First-principles data

DD-r2SCAN gives an O–B defect pair (O_N–B_Al) in wurtzite aluminium nitride (ground-state structure at each charge state q) (remark: not checked against measurements) a relaxation volume in charge state +1 with the Fermi level at the valence band maximum of -7.1 Å³, a ΔV_rel (q = +1, E_F = E_C) of -0.1 Å³, a change in formation energy per unit tensile biaxial strain in the (001) plane for charge state +1 with the Fermi level at the valence band maximum of 199 meV/%, a minimum ∂E_form/∂ε over orientations, uniaxial tension along [100] with lateral relaxation, charge state +1, Fermi level at E_v of 32 meV/% and a maximum strain derivative of the defect formation energy over orientations, uniaxial tension along [100], charge state +1, Fermi level at the VBM of 148 meV/%.
r2SCAN meta-GGA gives an O vacancy with added S near the interface of amorphous Al2O3 on amorphous InGaZnO4 (1.5 Å into the amorphous InGaZnO4 from interface 1) (remark: one site in one model; a metastable level in HSE06; the glass itself may hold the carrier; the same calculation in HSE06 missed its lab check) an ε(+1/0) − E_VBM, a-InGaZnO4 of 0.36 eV.
DD-r2SCAN gives H at an interstitial site (H_i) in wurtzite gallium mononitride (total spin moment of 1 μB in the 0 charge state and 0 μB in the -1 charge state) (remark: one charge is never the lowest (negative U)) an acceptor ionization energy (0/-1) of 2.25 eV and a (0/-1) CTL below the CBM of 1.44 eV.
DFT (PBEsol) gives the 39° asymmetrical (2 -1 2)//(3 -7 14) boundary in C11b-structured MoSi2 (remark: not checked against measurements; a lower structure may exist) a grain boundary formation energy of 2.42 J m⁻².